crystal, case, method, remark, optical ionization energy (vertical) for hole detrapping from charge +2 [eV]
monoclinic hafnia, "Cd substituting for Hf (Cd_Hf), total spin moment of 2 μB in the +2 charge state and 1 μB in the +1 charge state", DD-r2SCAN, the same atoms are lower as another defect; the host also self-traps holes; such values missed their lab check, 1.98